First-principles data

ZrPtAl in P-62m, r2SCAN structure | r2SCAN + spin-orbit coupling | ⟨vF⟩ 3.20 ×10⁵ m/s
the aqueous conversion of [Co(NH3)2(H2O)4]²⁺ (octahedral, quartet) to [Co(NH3)2(H2O)2]²⁺ (tetrahedral, quartet), balanced by liquid water | LC-ωPBE-D3(BJ)/SMD//B3LYP-D4 with no outer waters (remark: not checked against measurements) | ΔG°(25 °C) 7.8 kJ mol⁻¹
a shorted capacitor of tetragonal (P4mm) PbTiO3 (001) between TiN(001) electrodes, 16 cation planes thick, ending in TiO2 below and PbO above, rock-salt TiN strained to fit the film, abrupt single-domain model, polarized away from the top interface | TASK on r2SCAN+rVV10 geometries (remark: the same calculation in HSE06 missed its lab check; the electrode is strained by up to 8.1%; sensitive to the k-mesh; carriers spilled into the film in r2SCAN+rVV10, so barriers and fields reflect a pinned band edge, not the interface) | φBn at the interface where P points from the electrode into the film -0.11 eV | electron barrier height for polarization directed toward the interface -0.27 eV | p-type SBH (polarization away from the interface) 2.61 eV | p-type Schottky barrier with polarisation pointing towards the interface 2.77 eV
Al6Re in Cmcm, r2SCAN structure, axes b < a < c | HSE06 + Boltzmann transport with a constant mean free path (remark: the same calculation in r2SCAN missed its lab check; the mean Hall coefficient's sign depends on the scattering that is assumed; so anisotropic that a polycrystal's value can lie far from the mean) | apparent carrier concentration from the magnitude of the mean Hall coefficient at 295 K 3.86 ×10²² cm⁻³ | Hall mobility per nm of mean free path at 295 K 0.541 cm²/(V s)
amorphous In-Ga oxide (In:Ga = 1:5), Ga atom (bonded to 4 O and 1 H; to 4 O without the defect; 1.83 Å from the defect) at interstitial H (charge -1; as H on metal; nearest metals Ga at 1.7 Å, Ga at 1.8 Å, Ga at 2.3 Å, Ga at 2.8 Å and In at 3.3 Å) | HSE06 on r2SCAN geometries (remark: such values missed their lab check; a learned potential made the glass; usually not the lowest form at this charge) | gallium-71 quadrupolar coupling C_Q -19.4 MHz
Ru(0001), with a quarter layer of O in hcp hollows (2×2), Cl atom (bonded to Ta; one of 2 alike) of intact adsorbed TaCl5, coverage 0.99 per nm² | r2SCAN+rVV10 | d(Cl–Ta) 2.33 Å | z − z(top heavy atom of the adsorbate-free surface) 3.7 Å
gaseous GeEt, name: ethylgermanium | ωB97M-V//ωB97X-D3(BJ) | Ge 4p component of the MO emptied upon vertical ionization 94 % | rms radius of the hole orbital for vertical ionization 1.7 Å
h-BN in P63/mmc, Re on B's site | r2SCAN+rVV10 (remark: this charge state isn't settled) | Bader charge of the Re atom in charge state -2 1.01 e